{"compound": "Hf4GaN2", "space_group": "Cmcm", "method": "r²SCAN", "modulus of rigidity [GPa]": 104, "Young's modulus E [GPa]": 266, "Poisson's ratio (μ)": 0.27, "ρ [g/cc]": 12.9, "bulk modulus [GPa]": 193, "universal elastic anisotropy (AU)": 0.43}
{"compound": "Y2RuIn8", "space_group": "#123", "method": "r²SCAN", "modulus of rigidity [GPa]": 39.1, "Young's modulus E [GPa]": 99.2, "Poisson's ratio (μ)": 0.27, "ρ [g/cc]": 7.70, "bulk modulus [GPa]": 71.5, "universal elastic anisotropy (AU)": 0.03}
{"compound": "K2NaCo(CN)6", "space_group": "#14", "method": "r²SCAN", "modulus of rigidity [GPa]": 8.6, "Young's modulus E [GPa]": 22.7, "Poisson's ratio (μ)": 0.32, "ρ [g/cc]": 1.95, "bulk modulus [GPa]": 20.3, "universal elastic anisotropy (AU)": 0.55}
{"compound": "La3AuSiSe7", "space_group": "#173", "method": "r2SCAN+rVV10", "modulus of rigidity [GPa]": 31.2, "Young's modulus E [GPa]": 79.9, "Poisson's ratio (μ)": 0.28, "ρ [g/cc]": 6.44, "bulk modulus [GPa]": 60.4, "universal elastic anisotropy (AU)": 0.02}
{"compound": "Zr6PdGe2", "space_group": "#189", "method": "r²SCAN", "modulus of rigidity [GPa]": 61.4, "Young's modulus E [GPa]": 158, "Poisson's ratio (μ)": 0.29, "ρ [g/cc]": 7.24, "bulk modulus [GPa]": 124, "universal elastic anisotropy (AU)": 0.11}
{"compound": "La2YGa4", "space_group": "Immm", "method": "r²SCAN", "modulus of rigidity [GPa]": 35.9, "Young's modulus E [GPa]": 89.0, "Poisson's ratio (μ)": 0.24, "ρ [g/cc]": 6.11, "bulk modulus [GPa]": 56.3, "universal elastic anisotropy (AU)": 0.23}
{"compound": "SrAgAuZn", "space_group": "#160", "method": "r²SCAN", "modulus of rigidity [GPa]": 22.1, "Young's modulus E [GPa]": 58.3, "Poisson's ratio (μ)": 0.32, "ρ [g/cc]": 8.00, "bulk modulus [GPa]": 50.5, "universal elastic anisotropy (AU)": 0.66}
{"compound": "Cr2TeO6", "space_group": "#136", "method": "r2SCAN+U", "modulus of rigidity [GPa]": 117, "Young's modulus E [GPa]": 299, "Poisson's ratio (μ)": 0.28, "ρ [g/cc]": 5.79, "bulk modulus [GPa]": 220, "universal elastic anisotropy (AU)": 1.5}
{"compound": "CrMoSe4", "space_group": "P-6m2", "method": "r2SCAN+rVV10", "modulus of rigidity [GPa]": 27.7, "Young's modulus E [GPa]": 68.7, "Poisson's ratio (μ)": 0.24, "ρ [g/cc]": 6.28, "bulk modulus [GPa]": 35.4, "universal elastic anisotropy (AU)": 3.8}
{"compound": "VCoIrAl", "space_group": "#216", "method": "r²SCAN", "modulus of rigidity [GPa]": 104, "Young's modulus E [GPa]": 271, "Poisson's ratio (μ)": 0.30, "ρ [g/cc]": 10.6, "bulk modulus [GPa]": 227, "universal elastic anisotropy (AU)": 1.1}
{"compound": "FeV(P2O7)2", "space_group": "#1", "method": "r2SCAN+U", "modulus of rigidity [GPa]": 41.2, "Young's modulus E [GPa]": 102, "Poisson's ratio (μ)": 0.24, "ρ [g/cc]": 2.95, "bulk modulus [GPa]": 54.8, "universal elastic anisotropy (AU)": 2.1}
{"compound": "ScIn2CrO6", "space_group": "#146", "method": "r2SCAN+U", "modulus of rigidity [GPa]": 84.6, "Young's modulus E [GPa]": 221, "Poisson's ratio (μ)": 0.31, "ρ [g/cc]": 6.03, "bulk modulus [GPa]": 186, "universal elastic anisotropy (AU)": 0.08}
{"compound": "ScFe2BP", "space_group": "#107", "method": "r²SCAN", "modulus of rigidity [GPa]": 97.1, "Young's modulus E [GPa]": 240, "Poisson's ratio (μ)": 0.24, "ρ [g/cc]": 5.48, "bulk modulus [GPa]": 152, "universal elastic anisotropy (AU)": 0.77}
{"compound": "AgScTe2", "space_group": "R3m", "method": "r2SCAN+rVV10", "modulus of rigidity [GPa]": 15.0, "Young's modulus E [GPa]": 41.1, "Poisson's ratio (μ)": 0.37, "ρ [g/cc]": 5.89, "bulk modulus [GPa]": 52.5, "universal elastic anisotropy (AU)": 1.4}
{"compound": "BaBAsS4", "space_group": "Pnma", "method": "r2SCAN+rVV10", "modulus of rigidity [GPa]": 14.0, "Young's modulus E [GPa]": 36.7, "Poisson's ratio (μ)": 0.31, "ρ [g/cc]": 3.39, "bulk modulus [GPa]": 29.0, "universal elastic anisotropy (AU)": 3.9}
{"compound": "calcium molybdenum oxide", "space_group": "#141", "experiment": "CaMoO4 (I41/a): Young's modulus = 103 GPa, Poisson's ratio = 0.29, bulk modulus = 80.5 GPa (single crystal, 298 K, Reuss value from single-crystal elastic constants); CaMoO4 (tetragonal, I41/a): shear modulus = 40 GPa (single crystal, 298 K, Hill average of single-crystal constants, adiabatic, ultrasonic pulse), density = 4.255 g/cm³ (X-ray density)", "method": "r²SCAN", "modulus of rigidity [GPa]": 29.4, "Young's modulus E [GPa]": 78.6, "Poisson's ratio (μ)": 0.34, "ρ [g/cc]": 3.72, "bulk modulus [GPa]": 79.4, "universal elastic anisotropy (AU)": 2.2}
{"compound": "Ca3GaAlGe2", "space_group": "#44", "method": "r²SCAN", "modulus of rigidity [GPa]": 38.9, "Young's modulus E [GPa]": 93.5, "Poisson's ratio (μ)": 0.20, "ρ [g/cc]": 3.53, "bulk modulus [GPa]": 51.0, "universal elastic anisotropy (AU)": 0.26}
{"compound": "CaYSc2Se4", "space_group": "#10", "method": "r²SCAN", "modulus of rigidity [GPa]": 44.3, "Young's modulus E [GPa]": 111, "Poisson's ratio (μ)": 0.26, "ρ [g/cc]": 4.95, "bulk modulus [GPa]": 76.7, "universal elastic anisotropy (AU)": 1.3}
{"compound": "T2-V5SiB2", "method": "r²SCAN", "modulus of rigidity [GPa]": 186, "Young's modulus E [GPa]": 443, "Poisson's ratio (μ)": 0.19, "ρ [g/cc]": 5.71, "bulk modulus [GPa]": 239, "universal elastic anisotropy (AU)": 0.03}
{"compound": "C4H9Br2NO2Pb2", "space_group": "#2", "method": "r2SCAN+rVV10", "modulus of rigidity [GPa]": 6.5, "Young's modulus E [GPa]": 17.2, "Poisson's ratio (μ)": 0.33, "ρ [g/cc]": 4.35, "bulk modulus [GPa]": 16.3, "universal elastic anisotropy (AU)": 1.2}
{"compound": "LaMgPd4In2", "space_group": "R-3m", "method": "r²SCAN", "modulus of rigidity [GPa]": 25.1, "Young's modulus E [GPa]": 69.3, "Poisson's ratio (μ)": 0.38, "ρ [g/cc]": 8.69, "bulk modulus [GPa]": 92.8, "universal elastic anisotropy (AU)": 0.56}
{"compound": "Sr6HoSc(BO3)6", "space_group": "R-3", "method": "r²SCAN", "modulus of rigidity [GPa]": 46.5, "Young's modulus E [GPa]": 117, "Poisson's ratio (μ)": 0.26, "ρ [g/cc]": 4.51, "bulk modulus [GPa]": 78.9, "universal elastic anisotropy (AU)": 0.26}
{"compound": "HfTaCAs", "space_group": "#164", "method": "r²SCAN", "modulus of rigidity [GPa]": 139, "Young's modulus E [GPa]": 341, "Poisson's ratio (μ)": 0.22, "ρ [g/cc]": 12.4, "bulk modulus [GPa]": 206, "universal elastic anisotropy (AU)": 0.25}
{"compound": "Nb3Ru4Zn", "space_group": "#123", "method": "r²SCAN", "modulus of rigidity [GPa]": 98.8, "Young's modulus E [GPa]": 261, "Poisson's ratio (μ)": 0.32, "ρ [g/cc]": 10.3, "bulk modulus [GPa]": 245, "universal elastic anisotropy (AU)": 0.13}